DFT results

DFT-r2SCAN run on HfWO5 (Amm2, No. 38) finished: computed smallest direct gap = 0.349 eV
PBE0@PBE run on NbSeSI2, atomically thin sheet finished: computed smallest direct gap = 3.001 eV